Calculated properties

ZnO (zinc oxide), Li interstitial defect complexed with Cu replacing Zn, charge +1, spin 1/2, about C1 symmetry, nucleus: Cu with 4 O at 1.87 to 2.29 Å and 1 Li at 2.41 Å, part of the defect and with the most spin
functional: DD-PBE0 on HSE06 geometries
remark: not checked against measurements
quadrupole coupling eQVzz/h of ⁶³Cu: 95.1 MHz

GaN (gallium nitride), Fe replacing Ga complexed with B replacing Ga, charge -1, spin 2, about C1 symmetry, nucleus: Fe with 4 N at 2.04 to 2.08 Å, part of the defect and with the most spin
functional: r2SCAN on HSE06 geometries
net spin on the atom (in its Voronoi cell): 3.549 electrons

GaAlSb2 (P-4m2), interstitial N, an ordered alloy
functional: DD-RSH-CAM
remark: a lower state may be missing; a charge may not be stable; this method missed its lab check
highest stable charge: 1 e

cubic yttrium oxide, Fe replacing Y, charge -2, spin 3/2, on the Y site with 6 O at a mean 2.28 Å, about C1 symmetry, nucleus: Y with 6 O at 2.23 to 2.35 Å, 3.27 Å from the atom with the most spin
functional: HSE06 hybrid DFT
remark: hardly checked against measurements for such a metal; the isotropic part lacks core polarization
isotropic ⁸⁹Y hyperfine coupling a: 5.70 MHz
axial ⁸⁹Y hyperfine coupling b (A∥ = a + 2b): 0.28 MHz

amorphous indium gallium oxide with an atomic In:Ga ratio of 1:5, Ga atom (with a share of the trapped electrons; neighbours O at 1.85, 1.86 and 1.92 Å; nearest metal Ga at 2.44 Å; 4.18 Å from the defect) at interstitial H (charge -1; as a hydroxyl; nearest metals Ga at 2.6 Å, Ga at 2.6 Å, Ga at 2.7 Å, Ga at 2.8 Å and Ga at 3.0 Å)
functional: r2SCAN meta-GGA
remark: a learned potential made the glass; metals trap two of the electrons, and in HSE06 such forms are almost never as stable as charge +1; includes a lasting rearrangement of the glass
gain of s electrons in the atom's sphere (relative to the same atom without the defect): 0.11

Mo$_{3}$Al (Pm-3n), Ge diffusion by exchange with a vacancy, from Ge_Mo plus V_Mo, ground-state pair has Ge moved to the Al sublattice, rich-limit chemical potentials from the elements or vanishing vacancy formation energy, competing compounds neglected
functional: optB86b-vdW on r2SCAN geometries
remark: the same calculation in r2SCAN missed its lab check; an upper bound; diffusion in real samples may be far faster
activation energy of diffusion with equilibrium vacancies (Mo-rich): 4.84 eV
activation energy of diffusion with equilibrium vacancies (Al-rich): 4.54 eV

tetragonal (P4mm) BaTiO$_{3}$(001) sandwiched between short-circuited Pt(001) electrodes, 17 cation planes thick, ending in BaO, fcc Pt strained to fit the film, abrupt single-domain model, with Sr in place of all the outermost cations at its top interface, at the top electrode
functional: TASK on r2SCAN+rVV10 geometries
remark: the same calculation in r2SCAN+rVV10 missed its lab check; includes any change in the interface's bonding
change in the electron barrier on polarization switching (pointing away from the electrode minus toward it): 0.34 eV

reaction SiCl* → Cl* + Si* on Si-terminated NbSi2(10-12) precovered with 3.9 N per nm², 1.53 nm² surface supercell
functional: RPBE//rev-vdW-DF2
remark: the surface itself rearranges; the layer rearranges into a lower form than its reference; the layer has a lower arrangement that the search missed; the search may have missed a lower arrangement of the layer
reverse activation barrier from the separately adsorbed products: 0.46 eV

near-interface H-decorated B_C defect in the polar-face SiO$_{2}$/4H-SiC stack, d = 6.4 Å into 4H-SiC, interface 1: SiO$_{2}$/Si-face 4H-SiC(0001)
functional: r2SCAN meta-GGA
remark: one site in one model; the passivant doesn't stay bonded at the defect; the same calculation in HSE06 missed its lab check
transition level above valence band of 4H-SiC (0/-2): 2.38 eV

adatom-reconstructed clean Si(111)-2×2, reaction GeH3SiH3(g) → GeH3* + SiH3* (dissociative adsorption; GeH3 goes to the Si adatom and SiH3 to the Si rest atom) at an adatom and the nearest rest atom (bare Si and bare Si), surface cell area 1.54 nm²
functional: rev-vdW-DF2//r2SCAN+rVV10
remark: r2SCAN+rVV10 missed its lab check on barriers
activation barrier (from the adsorbed state): 0.47 eV
transition-state energy (relative to the separated reactants): 0.07 eV
reverse barrier: 2.05 eV
overall barrier (largest rise from any state to a later one): 0.47 eV

clean Pt(111), ordered monolayer of the carboxylic acid C11H5F17O2 (R-COOH → RCOO* + ½ H2, R = 1H,1H,2H,2H-perfluorodecyl)
functional: optB88-vdW on rev-vdW-DF2 geometries
remark: not checked against measurements; a small difference, which magnifies errors
reaction energy per added molecule (on going from 2.50 to 3.00 per nm², negative if favourable): -2.1 eV
reaction energy per added molecule (on going from 3.00 to 3.75 per nm², negative if favourable): -1.3 eV

monoclinic zirconia, F interstitial defect complexed with Ti replacing Zr, charge -1, atom: Ti with 7 O at 1.86 to 2.56 Å, part of the defect
functional: HSE06 ΔSCF on r2SCAN geometries
remark: such values missed their lab check, which had only other elements
core-level Ti 2p binding-energy shift (relative to Ti on Zr's site at charge 0): -0.31 eV

HfZrO$_{4}$ (HZO) (Pc), C replacing O complexed with C replacing O, ordered alloy, lowest-energy configuration for each charge state
functional: DD-r2SCAN
remark: not checked against measurements
relaxation volume (charge -2, Fermi level at the valence band top): 7.1 Å³
relaxation volume (charge -2, Fermi level at the conduction band bottom): 2.8 Å³
slope of the formation energy with tensile biaxial strain in the (001) plane (charge -2, Fermi level at the valence band top): -26 meV/%
slope of the formation energy with tensile strain under uniaxial stress along [100] (charge -2, Fermi level at the valence band top): -47 meV/%

4H-SiC(000-1) with one H on each top C atom, after adsorbing 1.0 O per nm², removal of one surface atom as Si(g), surface unit cell of 0.98 nm²
functional: r2SCAN+rVV10
remark: not checked against measurements; a rebuilt layer, which a real surface needn't reach; an upper bound; on the hexagonally stacked one of this polytype's two terraces
removal energy (at the easiest site found, with any ligands taken from the surface): 9.09 eV

AlF3, recoiling F atom, α-AlF3 structure, bonded to 2 Al, 176-atom cell at 0 K, kicked about 3° off the line of one of its bonds, away from that neighbour, 29° from pointing at a bonded neighbour, 57° from the c axis, on a line that passes 0.8 Å from the F atom 5.0 Å ahead
functional: r2SCAN molecular dynamics
greatest kinetic energy of any other atom (after a recoil of 11.9 eV): 3.3 eV
greatest kinetic energy of any other atom (after a recoil of 14.3 eV): 4.0 eV
greatest kinetic energy of any other atom (after a recoil of 17.2 eV): 4.7 eV
greatest kinetic energy of any other atom (after a recoil of 20.6 eV): 5.6 eV
greatest kinetic energy of any other atom (after a recoil of 24.8 eV): 6.5 eV
greatest kinetic energy of any other atom (after a recoil of 29.7 eV): 7.7 eV

bare NiO(100) surface, etch step SF4(g) → F (on 1 Ni) + SF3 (on 2 Ni and 1 O), with the surface's Ni-O parted (SF4 breaking its S-F bond), surface unit cell of 1.38 nm²
functional: r2SCAN+rVV10
remark: not checked against measurements; no Hubbard U; the path starts from an adduct; the saddle covers only a later part of the step
activation barrier (from the adsorbed state): 0.55 eV
transition-state energy (relative to the separated reactants): -0.62 eV
overall barrier (largest rise from any state to a later one): 0.55 eV

RhAl (rhodium aluminide) (Pm-3m), randomly distributed Ti_Al substitutional defects, concentration 24% on the aluminum sublattice, 11.8 per 100 sites overall
functional: DFT (PBEsol)
typical distance from Ti to the nearest Ti: 3.07 Å
typical distance from Ti to the nearest Al: 2.97 Å
typical distance from Ti to the nearest Rh: 2.58 Å
typical distance from Al to the nearest Al: 2.98 Å
typical distance from Al to the nearest Rh: 2.58 Å
typical distance from Rh to the nearest Rh: 2.98 Å

gaseous Ir(CO)3, name: tricarbonyliridium
functional: G0W0@ωB97X-D3(BJ)//ωB97X-D3(BJ)
remark: not checked against measurements
binding energy of occupied level 13 (counted from the highest, with levels of like energy grouped): 19.9 eV
binding energy of occupied level 14 (counted from the highest, with levels of like energy grouped): 35.2 eV

(-111)-oriented monoclinic HfO$_{2}$ after surface hydroxylation (2.3 × 10¹⁴ terminal and 2.3 × 10¹⁴ bridging OH groups/cm²), surface Hf atom (bonded to 6 O, and to Cl of the adsorbate; 1.9 Å below the adsorbate-free surface's top heavy atom; one of 2 alike) beside the adsorbed product of the step O-MoCl4* + H2O → O-MoCl3(OH)* + HCl (earlier: MoCl5 binds at O-H and loses Cl as HCl), at a coverage of 0.76/nm²
functional: r2SCAN+rVV10
remark: the product may have lower forms
shortest bond length Hf-O: 2.00 Å
longest bond length Hf-O: 2.30 Å
bond length Hf-Cl (to the adsorbate): 2.89 Å

the reaction HI* → H* + I* on Ir(111) precovered with 2.9 PF3 per nm², 1.03 nm² cell
functional: RPBE//rev-vdW-DF2
remark: not checked against measurements
reaction energy (each species adsorbed separately): -1.44 eV

Ge(100)-(2×1) whose dimer atoms each bear one H, after 12.5 O per nm² have adsorbed, reaction O(g) → O(surface), surface unit cell of 1.28 nm²
functional: HSE06//r2SCAN+rVV10
remark: r2SCAN+rVV10 missed its lab check on metals; a rebuilt layer, which a real surface needn't reach
mean reaction energy (from zero up to this coverage): -5.33 eV

amorphous form of In$_{2}$O$_{3}$, In atom (bonded to 5 O; to 6 O without the defect; 2.83 Å from the defect) at interstitial H (charge +1; as a hydroxyl; nearest metals In at 2.5 Å, In at 2.6 Å, In at 2.7 Å, In at 2.8 Å and In at 3.0 Å)
functional: r2SCAN meta-GGA
remark: such values missed their lab check, which had only other elements; a learned potential made the glass
quadrupole coupling C_Q of ¹¹⁵In: -363 MHz
field-gradient asymmetry η: 0.22

the gas-phase abstraction Cu(Me-amd) + H → Cu(CH3NC(CH2)NCH3) + H2, Me-amd: N,N'-dimethylacetamidinate
functional: ωB97X-D3(BJ)
C-H distance (reacting bond in the first reactant): 1.10 Å
C-H Mayer bond order (reacting bond in the first reactant): 0.94
Hirshfeld charge on the Cu in the first reactant: 0.38 e
Hirshfeld charge on the C at the reaction site in the first reactant: -0.11 e

otherwise clean InP(111)A-2×2, reaction AsH2C(CH3)3(g) + CH3* → AsHC(CH3)3* + CH4(g) (exchange with a surface group; the molecule's H atom bonds to the surface group's C atom, and the rest of the molecule stays on the surface) at a surface In atom, next to an H-covered P atom, in-plane cell area 1.80 nm²
functional: transition-state theory on rev-vdW-DF2//r2SCAN+rVV10
remark: not checked against measurements
log10 of the rate constant of crossing the barrier in s⁻¹ (from the adsorbed state, 400 °C): 5.9
log10 of the rate constant of crossing the barrier in s⁻¹ (from the adsorbed state, 550 °C): 7.1
log10 of the rate constant of crossing the barrier in s⁻¹ (from the adsorbed state, 700 °C): 7.9

a-SiC:H with 42 at.% H (modeled as Si$_{40}$C$_{44}$H$_{60}$), reaction Si-C + CH3OH → Si-OCH3 + H-C of one molecule with one Si-C bond, at one 1.88 Å bond picked as typical, with the attacked Si bonded to 3 C and 1 Si, and the leaving C to 2 H and 2 Si at angles of 101°, 113° and 116° to the bond, at the transition state
functional: r2SCAN+rVV10
remark: the glass is a bond-switching model
imaginary wavenumber with the rest of the glass held still: 980 cm-1
distance from the attacked Si to the leaving C: 2.33 Å
distance from the attacked Si to the molecule's O: 1.91 Å
distance from the molecule's O to the transferred H: 1.16 Å
distance from the leaving C to the transferred H: 1.37 Å

bare Ru(0001), surface Ru atom (bonded to 9 Ru, and to N and Zr of the adsorbate; 0.1 Å above the adsorbate-free surface's top heavy atom) beside intact adsorbed ZrCp(NMe2)3, coverage 0.99 per nm²
functional: r2SCAN ΔSCF on r2SCAN+rVV10 geometries
remark: its lab check passed, but had no case like this; partly dissociated, with a bond stretched by over 18%
core-level Ru 3d5/2 binding energy (from the Fermi level, calibrated to one measured line): 279.79 eV
core-level Ru 3d5/2 binding-energy shift (relative to the substrate's own line): -0.20 eV
initial-state part of the Ru 3d5/2 shift (relative to the substrate's own line): -0.21 eV
final-state (screening) part of the Ru 3d5/2 shift (relative to the substrate's own line): 0.01 eV

OH-terminated α-cristobalite SiO$_{2}$(101) with 4.9 single Si-OH groups per nm², band of the Si-O stretch of O bonded to Hf and Si (mixed with the Hf-O stretch of O bonded to Hf and Si; one mode per cell) at the reacting site before the step O-HfI3* + NH3 → O-HfI2(NH2)* + HI (earlier: HfI4 binds at O-H and loses I as HI), 1.6 nm² supercell
functional: DFT (PBEsol)
remark: such values missed their lab check in r2SCAN+rVV10
harmonic wavenumber: 995 cm-1

Al vacancy near the SiO$_{2}$/Al$_{0.25}$Ga$_{0.75}$N interface, polar faces of Al$_{0.25}$Ga$_{0.75}$N, interface 2: N-polar Al$_{0.25}$Ga$_{0.75}$N(000-1) against SiO$_{2}$, site 1.4 Å into Al$_{0.25}$Ga$_{0.75}$N with 4 N neighbours
functional: HSE06 hybrid DFT
remark: one site in one model; this method missed its lab check
transition level above valence band of amorphous SiO2 (-2/-3): 3.88 eV
transition level below conduction band of amorphous SiO2 (-2/-3): 3.60 eV

sapphire (alumina), vacancy on the Al sublattice complexed with Y replacing Al, charge 0, spin 1/2, about C1 symmetry, nucleus: O with 4 Al at 1.84 to 2.01 Å, 2.51 Å from the atom with the most spin
functional: r2SCAN on HSE06 geometries
remark: a lower, rearranged state exists; in a test radical the isotropic part was over 25% off the all-electron value
isotropic ¹⁷O hyperfine coupling a: -18.1 MHz
axial ¹⁷O hyperfine coupling b (A∥ = a + 2b): -18.2 MHz

Ru substituting for Co at the Σ3 (112)[1-10] symmetric tilt grain boundary of fluorite CoSi$_{2}$, with 0.96 solute atoms per square nanometre
functional: r2SCAN meta-GGA
remark: not checked against measurements
segregation energy from the same sort of site in bulk CoSi2 (negative if bound) (most stable site): -1.02 eV

amorphous mixed oxide of indium, gallium and zinc in the atomic proportions 10:1:1, O atom (bonded to 3 In and 1 Ga; 3.86 Å from the defect) at an O vacancy (charge +2; the missing O was bonded to 2 In and 1 Zn; nearest metals Zn at 1.9 Å, In at 2.2 Å, In at 2.3 Å, In at 3.2 Å and In at 3.5 Å)
functional: HSE06 on r2SCAN geometries
remark: such values missed their lab check; a learned potential made the glass
quadrupole coupling C_Q of ¹⁷O: 3.92 MHz

hawleyite (cadmium sulfide), Re replacing Cd, at chemical potentials of 0 eV (Re) and 0 eV (Cd) with respect to the elemental reference phases
functional: r2SCAN with HSE06 band edges
remark: an unsure finite-size correction; not checked against measurements
formation energy with Fermi level at valence band top (charge +4): 1.05 eV
formation energy with Fermi level at valence band top (charge +3): 0.52 eV